crystal; space group; system; functional; remark; result
GaAs (gallium(III) arsenide); -; B_Ga-v_As complex, charge +3, C3v symmetry, local vibrational mode: the 2nd highest of 2; r²SCAN; -; "KE(defect B)/KE(mode) 0.92; displacement angle θ relative to ⟨111⟩ (defect B) 0 degrees"
monoclinic ZrO2; P21/c; C on O's site next to Ti on Zr's site, charge +4, at a 3-fold site of O, C1 symmetry, local vibrational mode: the highest of 2, mainly a stretch of O-C; r²SCAN; the structure may be metastable in r2SCAN; "KE(defect C)/KE(mode) 0.61; fraction of the mode's kinetic energy on one O atom 1.26 Å from the defect C atom 0.38"
4H-SiC; P63mc; vanadium (V, which isn't a vacancy) on Si's site next to interstitial C, 4H polytype, charge 0, Cs symmetry, local vibrational mode: the highest of 3, mainly a stretch of C-C; r²SCAN; -; "KE(defect C)/KE(mode) 0.58; fraction of the mode's kinetic energy on one C atom 1.35 Å from the defect C atom 0.40; tilt of the defect C atom's oscillation direction away from the c-axis 82 degrees"
GaN (gallium(III) nitride); -; Mn_Ga-Si_Ga complex, charge +1, Cs symmetry, local vibrational mode: the 6th highest of 8, in a phonon gap; r²SCAN; -; "KE(defect Si)/KE(mode) 0.41; mode kinetic energy fraction on N at 1.78 Å from the defect Si atom (higher value of 2 such neighbors) 0.11; fraction of the mode's kinetic energy on an N atom 1.78 Å from the defect's Si (smaller fraction of 2 such atoms) 0.09; fraction of the mode's kinetic energy on one N atom 1.79 Å from the defect Si atom 0.05; fraction of the mode's kinetic energy on one N atom 1.75 Å from the defect Si atom 0.04; tilt of the defect Si atom's oscillation direction away from the c-axis 84 degrees"
Ge (germanium); -; C_Ge-F_i complex, at the measured lattice, charge +1, Cs symmetry, local vibrational mode: the 4th highest of 4; r²SCAN; -; "KE(defect C)/KE(mode) 0.94; higher of the kinetic energy distribution (KED) fractions for the 2 germanium atoms 2.13 Å from the defect's carbon 0.02; kinetic energy fraction of the mode localized on the smaller contributor of the 2 Ge neighbors at 2.13 Å from the defect C 0.02; displacement angle θ relative to ⟨110⟩ (defect C) 0 degrees"
cubic boron monoarsenide; -; C_As-Si_B complex, charge 0, C3v symmetry, local vibrational mode: the 6th highest of 9, mostly of atoms other than the defect's C and Si, in a phonon gap; r²SCAN; -; "fraction of the mode's kinetic energy on a B atom 1.72 Å from the defect's C atom (largest fraction among 3 such atoms) 0.29; 2nd highest kinetic energy distribution (KED) fraction among the 3 boron atoms 1.72 Å from the defect's carbon 0.29; mode KE fraction on one B at 1.72 Å from defect C (3rd highest of 3 values) 0.29"
wurtzite ZnO; P63mc; Cu on Zn's site next to S on O's site, charge +2, C1 symmetry, local vibrational mode: the 2nd highest of 3 found about its light atoms, in a phonon gap; r²SCAN; -; "KE(defect S)/KE(mode) 0.68; kinetic energy fraction of the mode localized on a Zn neighbor at 2.36 Å from the defect S 0.06; fraction of the mode's kinetic energy on one O atom 1.66 Å from the defect S atom 0.06; kinetic energy fraction of the mode localized on a Zn neighbor at 2.38 Å from the defect S 0.04; squared amplitude of the normalized mass-weighted eigenvector on a nearby Zn atom (larger value of 2 such atoms) 0.03; modal KE fraction (nearby Zn, lower value of 2) 0.02"
α-stannous oxide; -; N_O-H_i complex, charge 0, C1 but nearly Cs symmetry, local vibrational mode: the 4th highest of 4, mainly a stretch of Sn-N; r²SCAN; may lie within the host's longitudinal optical band; "KE(defect N)/KE(mode) 0.37; fractional contribution to the mode kinetic energy from an O atom in the neighbourhood of the defect 0.08; tilt of the defect N atom's oscillation direction away from the c-axis 57 degrees"
molybdenite (molybdenum(IV) sulfide); P63/mmc; v_S-H_i complex, 2H polytype, at the measured lattice, charge -1, C3v symmetry, local vibrational mode: the highest of 2; r²SCAN; -; "KE(defect H)/KE(mode) 0.99; tilt of the defect H atom's oscillation direction away from the c-axis 1 degrees"
α-quartz germanium oxide; -; Al_Ge-P_Ge complex, charge 0, C1 symmetry, local vibrational mode: the 12th highest of 12, in a phonon gap; r²SCAN; may lie within the host's longitudinal optical band; "fractional contribution to the mode kinetic energy from a Ge atom in the neighbourhood of the defect 0.03; mode kinetic energy fraction on O at 1.55 Å from the defect P atom (higher value of 2 such neighbors) 0.03; fraction of the mode's kinetic energy on an O atom 1.55 Å from the defect's P (smaller fraction of 2 such atoms) 0.03"
InP (indium(III) phosphide); -; Be_In-P_In complex, charge -1, Cs symmetry, local vibrational mode: the 9th highest of 13 found about its light atoms, in a phonon gap; r²SCAN; "further local modes may be missing; the cell may be too small"; "higher of the kinetic energy distribution (KED) fractions for the 2 phosphorus atoms 2.24 Å from the defect's beryllium 0.32; kinetic energy fraction of the mode localized on the smaller contributor of the 2 P neighbors at 2.24 Å from the defect Be 0.21; KE(defect P)/KE(mode) 0.07; E_kin(atom)/E_kin(mode) for P at 2.32 Å from the defect's P (higher ratio of 2 such atoms) 0.07; KE(defect Be)/KE(mode) 0.06; fraction of the mode's kinetic energy on a P atom 2.32 Å from the defect P (smaller fraction of 2 such atoms) 0.06"
HfZrO4; Pc; La on Zr's site next to Si on Hf's site, polar orthorhombic phase, Hf and Zr in alternate (001) planes, charge -1, C1 symmetry, local vibrational mode: the highest of 3, mainly a stretch of O-Si; r²SCAN; -; "fraction of the mode's kinetic energy on one O atom 1.66 Å from the defect Si atom 0.58; KE(defect Si)/KE(mode) 0.26; fraction of the mode's kinetic energy on one O atom 1.68 Å from the defect Si atom 0.02"